| compound | case | method | remark | ETS relative to the gas-phase reactant [eV] |
|---|---|---|---|---|
| reaction Ir(hfac)(CO)2* → Ir(hfac)(CO)* + CO* on Ir(211) precovered with 4.4 Al per nm² | 1.82 nm² cell, hfac: hexafluoroacetylacetonate | r2SCAN+rVV10//rev-vdW-DF2 | the same calculation in rev-vdW-DF2 missed its lab check on clean surfaces' barriers | -5.94 |